| Formula | Space group | Case | Theory | Density of electronic states g(E) within roughly 0.2 eV on either side of the Fermi level [states/eV per atom] |
|---|---|---|---|---|
| SrCu2N2 | P2/m | (110) surface, 5.0 Å film | DFT-PBEsol | 0.765 |